Simulation summary

orthorhombic Nd$_{2}$Ti$_{2}$O$_{5}$Se$_{2}$ [Cmmm] / r²SCAN / density: 5.12 g/cm³ / energy above competing phases: 28 meV/atom